First-principles data

When Sc3Ir2Ag3 (P-62m) is calculated with DFT-r2SCAN, the bulk modulus B is 114 GPa.
We ran DFT-r2SCAN on Ba5Ga6 (P-6m2) (on the lattice of Ba5Al6) and found that its bulk modulus B is 23 GPa.